DFT results

compound  symmetry  system  functional  remark  result
gas-phase reaction Mo(NH2)4 → Mo(NH2)3 + NH2  -  -  ωB97M(2)//PBE0-D3(BJ)  not checked against measurements  enthalpy of bond dissociation at 298 K 311.1 kJ mol⁻¹
Si  -  W(i) center, minimum-energy configuration at every charge state  r²SCAN  -  defect relaxation volume for q = 0 2.4 Å³; slope of the defect formation energy versus biaxial strain in the (001) plane (tensile positive) for charge state 0 -18 meV/%; formation energy change per unit tensile strain under [110] uniaxial stress, defect charge 0 -9 meV/%
lutetium-doped TiO2 anatase (2 Lu in place of titanium and 1 vacant oxygen site in 16 formula units)  -  lowest-energy config. found, stress σ = 0, s.g. P1, ideal anatase axes a ≤ b  GGA-PBEsol  not checked against measurements; functionals disagree on whether it's polar; the cell is polar, so this may be a frozen ferroelectric's response; includes local shifts around the defects  formal-charge ionic polarization 2.1 μC/cm²
α-Si3N4  -  Cr(i) center  HSE  a lower state may be missing; less sure for a partly filled d or f shell; the host's gap may be too narrow; this method missed its lab check  (2+/+) thermodynamic transition level above the valence band edge 2.03 eV; (2+/+) thermodynamic transition level below the conduction band edge 4.11 eV; (+/3−) thermodynamic transition level above the valence band edge 5.12 eV; (+/3−) thermodynamic transition level below the conduction band edge 1.01 eV
W  No. 229  fully relaxed (001)[100] shear deformation  r²SCAN  -  interatomic distance of the W-W neighbours stretched most by the load at 0% strain in shear 2.743 Å; interatomic distance of the W-W neighbours stretched most by the load at 1.4% strain in shear 2.756 Å; interatomic distance of the W-W neighbours stretched most by the load at 3.5% strain in shear 2.776 Å; interatomic distance of the W-W neighbours stretched most by the load at 7% strain in shear 2.810 Å; interatomic distance of the W-W neighbours stretched most by the load at 10.5% strain in shear 2.847 Å; interatomic distance of the W-W neighbours stretched most by the load at 14% strain in shear 2.885 Å
hydroxylated monoclinic HfO2(-111) surface (2.3 terminal OH/nm², 2.3 bridging OH/nm²)  -  N atom (bonded to 2 C, and to Hf of the surface) of intact adsorbed pyridine, at a coverage of 0.76/nm²  HSE06 ΔSCF on r²SCAN+rVV10 geometries  not checked against measurements  core-level N 1s binding-energy shift (relative to N bonded to 2 C in gaseous pyridine) 0.60 eV
reaction of adsorbed HI with adsorbed O to form adsorbed OH and adsorbed I on cobalt (0001)  -  -  rev-vdW-DF2  not checked against measurements  reaction energy at infinite separation of the adsorbed species -1.77 eV
CH3N(C)CH2CNCH* + O* → CH3N(C)CH2CNC* + OH* on Ni(111)  -  -  r²SCAN+rVV10//rev-vdW-DF2  the same calculation in rev-vdW-DF2 missed its lab check  E_act vs. separately adsorbed reactants 1.21 eV
aluminum and silicon co-doped monoclinic Hf0.5Zr0.5O2 (P21/c) on 6.25% and 3.12% of cation sites respectively, with 1.56% of O sites vacant for charge compensation  -  zero external stress, random alloy modelled by one Zr15Hf14Al2SiO63 SQS  r²SCAN+rVV10  -  monoclinic angle β 99.1 deg; V per cation 34.37 Å³
Ag_3 on clean α-Al2O3(0001)  -  lowest-energy isomer identified, without surface reaction  r²SCAN+rVV10  this method missed its lab check; the flat form isn't level  cluster binding energy per atom vs. separated adatoms on the surface (positive = bound) 0.91 eV; E_(N−1) + E1 − EN (adsorbed clusters and isolated adatom) 0.87 eV; E_form per atom (vs. bulk metal) 1.37 eV; binding energy per atom relative to free atoms (positive = bound) 1.80 eV
Ru(0001) slab with an ordered (2×2) overlayer of O adatoms in threefold hcp positions (¼ monolayer)  -  N atom (bonded to 2 C, and to Ru of the surface) of intact adsorbed imidazole, at a coverage of 0.99/nm²  PBEsol ΔSCF on r²SCAN+rVV10 geometries  its lab check passed, but had no case like this  N 1s binding energy (referenced to the Fermi level, calibrated to one measured line) 399.56 eV
melt-quenched amorphous InGaZnO4 (quench rate 270 K/ps)  -  In atom (bonded to 6 O; 3.86 Å from the defect) at an O vacancy (charge +2; the missing O was bonded to 1 In and 3 Zn; nearest metals Zn at 1.9 Å, Zn at 2.1 Å, In at 2.6 Å, Zn at 2.9 Å and Ga at 3.3 Å)  LAK on r²SCAN geometries  such values missed their lab check, which had only other elements; a learned potential made the glass; includes a lasting rearrangement of the glass  quadrupole coupling constant C_Q of ¹¹⁵In -97 MHz
Co–Re pair (neutral atoms, isolated)  -  lowest-energy state found, with respect to the isolated atoms  scalar-relativistic PBE0  not checked against measurements; lacks spin-orbit coupling, which matters here  pair potential V(r) at r = 1 Å 132.6 eV; pair potential V(r) at r = 1.1 Å 78.23 eV; pair potential V(r) at r = 1.2 Å 45.65 eV; pair potential V(r) at r = 1.3 Å 26.35 eV; pair potential V(r) at r = 1.4 Å 15.09 eV; pair potential V(r) at r = 1.5 Å 8.624 eV
amorphous SiO2 with 4.1 OH per nm²  -  WF6 adsorbed on a full inhibitor layer of (dimethylamino)trimethylsilane (bound by SiMe3(NMe2) + H* → SiC3H9* + C2H7N; 2.8 per nm²), 1.45 nm² cell  r²SCAN+rVV10  not checked against measurements; one patch of a glass that a learned potential made; the slab has a lower form  ΔE_ads for the molecularly adsorbed state (negative = stable) -0.34 eV
Ge–H bond scission by OH⁻(aq) in the Ge(GeH3)2F-H cluster model of germanium  -  associative attack at 1 molar etchant, with 3 more water molecules included explicitly  r²SCAN-D4/SMD//B3LYP-D4  this method missed its lab check; the change with temperature is unreliable; rough, as its top isn't a saddle; ωB97M-V's barriers for Ge and SiGe are far above those from measured etch rates  base-10 logarithm of the per-bond Eyring rate in s⁻¹ at 80 °C and an etchant concentration of 1 mol L⁻¹ -1.5
lutetium silicide LuSi  No. 63  Lu-rich by 0.2 at.%  r²SCAN + transition-state theory with r²SCAN vibrations  this method missed its lab check on diffusion in compounds; a lower path may exist  activation energy for net-transport (not tracer) diffusion of Lu along the b axis at 300 °C 4.13 eV; log₁₀ of the b-axis Lu diffusivity for net mass transport (not the tracer diffusivity) in cm²/s at 100 °C -57.9; log₁₀ of the b-axis Lu diffusivity for net mass transport (not the tracer diffusivity) in cm²/s at 300 °C -38.5; log₁₀ of the b-axis Lu diffusivity for net mass transport (not the tracer diffusivity) in cm²/s at 400 °C -33.1; pre-exponential factor of the net-transport (non-tracer) diffusion coefficient of Lu along the b axis 0.008 cm²/s; ΔV* for Lu diffusion ∥ b (net transport, not tracer) 0.79 atomic volumes
rubidium copper selenide Rb3Cu8Se6  No. 12  r2SCAN-relaxed structure, b < c < a  LAK  -  product of bulk resistivity and electron mean free path ρ0λ (constant λ, conductivity averaged over directions) 54.8 ×10⁻¹⁶ Ω m²
the gas-phase dissociative electron attachment e⁻ + HOI → IO⁻ + H  -  -  B2GP-PLYP-D3(BJ)//ωB97X-D3(BJ)  not checked against measurements  thermochemical threshold Eth(0 K) 1.72 eV
the gas-phase dissociative electron attachment e⁻ + MoO2Cl2(NMe3) → MoOCl2(NMe3)⁻ + O  -  -  ωB97M-V//ωB97X-D3(BJ)  not checked against measurements; far from the other functionals  thermochemical threshold Eth(0 K) 4.07 eV
slab model of the orthorhombic Pca21 Hf0.5Zr0.5O2 (011) surface (free-standing, 8 cation layers)  -  polar axis c, Hf and Zr in alternate planes, with 1 × (O²⁻ added on the positive face and O²⁻ taken off on the negative face) per 37 Å² cell  one-shot HSE06 on r²SCAN+rVV10 orbitals and geometries  not checked against measurements; includes the effect of the field from its faces' net charge; it may have no barrier to the lower form; rough, as the bare film leaves this phase; only metastable  energy change relative to the bare film per pair of surface charges added (negative = favorable) 2.019 eV
the gas-phase dissociative ionization e⁻ + ZnCpEt → ZnCp + C2H5⁺ + 2 e⁻  -  -  ωB97M-V//ωB97X-D3(BJ)  not checked against measurements  thermochemical threshold Eth(0 K) 10.82 eV
decomposition of CH3NCH* into CH3NC* and H* over Si/Ti-terminated TiSi2(131) in the C54 phase (lattice constants ordered a < b < c)  -  -  optB88-vdW//rev-vdW-DF2  not checked against measurements  reaction energy at infinite separation of the adsorbed species 0.44 eV
gaseous TiCl3(NHMe)  -  name: trichloro(methylamido)titanium  binary-encounter-Bethe (BEB) theory on Hartree-Fock orbitals with an ωB97M-V threshold  not checked against measurements; Hartree-Fock's electronic state may differ from DFT's  10 eV total electron ionisation (EI) cross-section 0.0134 Å²; 12 eV total electron ionisation (EI) cross-section 0.258 Å²; 15 eV total electron ionisation (EI) cross-section 1.67 Å²; 20 eV total electron ionisation (EI) cross-section 5.63 Å²; 30 eV total electron ionisation (EI) cross-section 11.1 Å²; 50 eV total electron ionisation (EI) cross-section 15.7 Å²
aluminum nitride AlN  -  Hf(Al) center, minimum-energy configuration at every charge state  HSE  not checked against measurements  lowest principal value of the defect elastic dipole, q = +1, Fermi energy at the valence-band maximum (expansion positive) 9.1 eV; middle principal elastic dipole moment at charge +1, Fermi level at VBM (sign convention: positive expands the crystal) 9.1 eV; most positive principal value of the elastic dipole tensor for charge state +1, Fermi level pinned at the VBM (positive for an expansive defect) 12.8 eV